HSE06 gives a substitutional B impurity at the Ga site next to a substitutional F impurity at the N site in alpha-GaN (charge +1, spin 1/2, about C1 symmetry, nucleus: Ga with 3 N at 1.91 to 1.92 Å and 1 F at 1.97 Å, 3.33 Å from the atom with the most spin) (remark: this charge is never the stable one; the isotropic part lacks core polarization) an isotropic hyperfine parameter a(⁶⁹Ga) of 90.5 MHz and a Ga-69 dipolar hyperfine constant A_dip (A∥ = A_iso + 2A_dip) of 9.64 MHz.

DD-PBE0 on HSE06 geometries gives a substitutional Ag impurity at the Ga site in beta-Ga2O3 (space group C2/m) (charge +1, spin 1/2, on the Ga site with 6 O at a mean 2.00 Å, about C1 symmetry, nucleus: Ga with 6 O at 1.91 to 2.13 Å, 1.95 Å from the atom with the most spin) (remark: the isotropic part lacks core polarization) an isotropic hyperfine parameter a(⁶⁹Ga) of -44.7 MHz and a Ga-69 dipolar hyperfine constant A_dip (A∥ = A_iso + 2A_dip) of 0.66 MHz.

DD-PBE0 on HSE06 geometries predicts that a substitutional N impurity at the As site next to a substitutional S impurity at the As site in zinc-blende GaAs (charge 0, spin 1/2, about Cs symmetry, nucleus: Ga with 4 As at 2.45 to 2.47 Å, 7.57 Å from the atom with the most spin) (remark: this charge is never the stable one; probably depends on the cell's size; rough, as it's sensitive to the k-mesh; the isotropic part lacks core polarization) has an isotropic hyperfine parameter a(⁶⁹Ga) of 103 MHz and a Ga-69 dipolar hyperfine constant A_dip (A∥ = A_iso + 2A_dip) of 1.80 MHz.